Calculated properties

At the r2SCAN+rVV10 level, Ag2MgSiSe4 (I-42m) shows a nearest-neighbour bond length d(Si–Se) of 2.29 angstrom, a nearest-neighbour bond length d(Mg–Se) of 2.60 angstrom and a nearest-neighbour bond length d(Ag–Se) of 2.63 angstrom.